Computed values

| crystal | symmetry | case | functional | remark | result |
|---|---|---|---|---|---|
| CoCu₇ | No. 10 | - | PET-OMat-S (machine-learned potential) | - | ΔH_f 0.1 eV atom⁻¹ |
| zinc-blende SiGe | F-43m | -3.6% uniaxial strain along [001] | Tersoff (force field) | - | strain energy E_s 9.297 meV atom⁻¹; uniaxial stress (tension positive) -3.775 GPa |
| YbNi₂Ge₂ | No. 139 | - | r²SCAN+rVV10 | - | atomic volume 16 Å^3/atom |
| Ru4Rh2NiAl7 | C2/m | at 12 GPa | HISS | - | density of states within about 0.4 eV of the Fermi energy 0.175 states/eV per atom |
| strontium zirconium oxide | No. 63 | under 7.5 GPa pressure | DFT (r2SCAN) | doubtful | hole eff. mass (directional harmonic avg.) 1.831 m_e |
| HfVO₄ | No. 12 | under biaxial strain of +1.6% in the (001) plane | mBEEF | - | maximum local spin moment 1.077 μB |
| Ta₂Al₂O₂BrCl₇ | No. 1 | - | r²SCAN+rVV10 | - | atomic volume 22 Å^3/atom |
| MgZn₄S₃Se₂ | No. 44 | - | DFT (PBEsol) | - | atomic volume 21 Å^3/atom |
| RbKH₂S₂O₆ | No. 1 | uniaxial strain ∥ [001]: -3% | hybrid DFT (HSE06) | - | maximum distance from S to its first-shell neighbors 1.619 Å; mean transverse strain ε_trans 0.794 % |
| BiSeBr | P3m1 | - | r²SCAN+D3(BJ) | - | ΔH_f -0.7 eV atom⁻¹ |
| Al6AsP5 | Cm | -1% uniaxial strain along [001] | HSE06@PBE | - | calculated E_gap 2.1 eV |
| MgZn₂HgSe₄ | No. 40 | - | PET-OMAD-S (machine-learned potential) | - | VRH shear modulus G 19.88 GPa; E_Hill 53.15 GPa; ω_max(Γ) of the simulation cell 298.4 cm⁻¹; total-energy difference E − E(ordered I4̄) 4.222 meV atom⁻¹; ν (Hill average) 0.337; longitudinal acoustic velocity (polycrystalline average) 3.790 km s⁻¹ |
| La₃Rh₂NiSn₃ | No. 189 | - | MACE-MPA-0 (machine-learned potential) | - | atomic volume 23 Å^3/atom |
| Sc₂Hf₂Pd₉Pt₃ | No. 42 | - | r²SCAN-L | - | calculated E_gap 0.0 eV |
| MgSbTe₂Br | No. 12 | - | evGW@r²SCAN | - | calculated direct band gap 2.324 eV |
| strontium peroxide | No. 15 | +2.25% shear, axes [010] and [001] | MS-B86bl | doubtful: the differences between the cells may be largely numerical noise or rounding | hole eff. mass (directional harmonic avg.) 1.724 m_e |
| YNbN2 | P3m1 | P3m1 order with 25% unlike pairs | DFT (r2SCAN) | - | volumetric mass density 7.070 g/cm³; average distance from each atom to its closest neighbor 2.270 Å |
| AgGe₂Te₃ | No. 15 | under biaxial strain of +2% in the (010) plane | DFT (PBEsol) | - | atomic volume 25 Å^3/atom |
| K₂CdSiS₄ | No. 121 | - | DFT (PBEsol) | - | electron effective mass 0.29 m_e |
| LuAg4 | I4/m | - | optB88-vdW | - | density of states within about 0.2 eV of the Fermi energy 0.335 states/eV per atom |
| Nb₂CoNiSi₂ | No. 166 | - | PET-OMat-S (machine-learned potential) | - | ΔH_f -0.1 eV atom⁻¹ |
| C₈H₄I₂O₂ | No. 15 | - | r²SCAN+D3(BJ) | - | ΔH_f -0.1 eV atom⁻¹ |
| Pb₃Hg₂ZnTe₆ | No. 8 | - | DFT (r2SCAN) | - | volumetric mass density 7.128 g/cm³; average distance from each atom to its closest neighbor 2.817 Å; unit-cell edge length a 22.35 Å; cell length b 4.490 Å; cell parameter along the c axis 9.087 Å; lattice angle β of the conventional cell 108.7 deg |
| MgIr₂O₆ | No. 113 | - | N12 | - | density of states within about 0.4 eV of the Fermi energy 0.591 states/eV per atom; total-energy difference E − E(ordered P42/mnm) 72.65 meV atom⁻¹ |